{"formula": "polar orthorhombic (Pca21) ZrO2", "case": "(001) film at -1% biaxial strain", "xc": "r2SCAN+rVV10", "mean Born effective charge of Zr [e]": 5.38, "mean Born effective charge of O [e]": -2.69}